With DFT (LDA), we obtain for a nanosheet of CdSn₃O₄ (in-plane uniaxial ε = +1%, ⊥ shortest lattice translation) (remark: doubtful) an effective mass of electrons of 2.29 m_0.
With rSCAN, we obtain for PbLa2SnO6 (R3) an effective mass of electrons of 1.66 m_0.
Calculations on SiZr2GeO8 (Pmm2) (at 2 GPa) with PBE+D3(BJ) yield an effective mass of electrons of 0.35 m_0.
Calculations on Lu₂Ge₂O₅ (No. 164) (under an applied pressure of 2 GPa) with DFT-PBEsol yield an effective mass of electrons of 0.34 m_0.
Calculations on ZnSn₃O₄ (No. 99) with DFT (LDA) yield an effective mass of electrons of 0.54 m_0.
With DFT-PBEsol, we obtain for Sr₂BiNbO₆ (No. 25) (under an applied pressure of 4 GPa) an effective mass of electrons of 1.54 m_0.
Calculations on LiCr₂InF₈ (No. 97) ((001) biaxial strain, ε = -2.4%) with DFT-PBE yield an effective mass of electrons of 0.73 m_0.
With DFT (LDA), we obtain for α-MoO₃ (No. 62) an effective mass of electrons of 0.70 m_0.
Calculations on MgI₂ (No. 137) with rVV10 yield an effective mass of electrons of 0.26 m_0.
With DFT-PBEsol, we obtain for LiAgGa₂S₄ (No. 121) (remark: doubtful: the differences between the cells may be largely numerical noise or rounding) an effective mass of electrons of 0.23 m_0.
With WC, we obtain for InAlSb₂ (No. 156) ((0001) biaxial strain, ε = -1%) an effective mass of electrons of 0.04 m_0.
Calculations on MgSn₃Zn₂O₆ (No. 156) with DFT-PBEsol yield an effective mass of electrons of 0.64 m_0.
With DFT (LDA), we obtain for defect chalcopyrite CdAl2Te4 (I-4) (-1.5% biaxial strain in the (001) plane) an effective mass of electrons of 0.29 m_0.
Calculations on HfSiO₄ (No. 166) with TPSS yield an effective mass of electrons of 0.84 m_0.
With DFT-PBE, we obtain for a nanosheet of WMo₃S₈ (uniaxial Δa/a_0 = +1.5%, with a the shortest lattice vector) an effective mass of electrons of 0.40 m_0.
Calculations on BaSrHf2O6 (Fm-3m) with LAK yield an effective mass of electrons of 0.49 m_0.
Calculations on Ga2B2N3As (P-6m2) (on the lattice of Al2B2N3As) with DFT (r2SCAN) yield an effective mass of electrons of 0.19 m_0.
With WC, we obtain for YInN2 (I41/amd) an effective mass of electrons of 0.16 m_0.
With DFT-PBEsol, we obtain for K₂CuSb (No. 63) an effective mass of electrons of 0.41 m_0.
With DFT-PBEsol, we obtain for In₃AlGa₂N₆ (No. 157) (+3% strain applied along the [0001] axis) an effective mass of electrons of 0.07 m_0.
Calculations on paraelectric SbSI (+1.2% strain applied along the [010] axis) with r²SCAN+rVV10 yield an effective mass of electrons of 0.36 m_0.
With MS2, we obtain for Mo₂SSe₃ (No. 187) ((0001) biaxial strain, ε = -1.5%) an effective mass of electrons of 0.60 m_0.
Calculations on T1-phase NaNbO3 (Cmcm) (-3% biaxial strain in the (001) plane) with MS2 yield an effective mass of electrons of 0.43 m_0.
Calculations on 2H-PbI₂ ((0001) biaxial strain, ε = -1.2%) with PBEsol+D3(BJ) yield an effective mass of electrons of 0.27 m_0.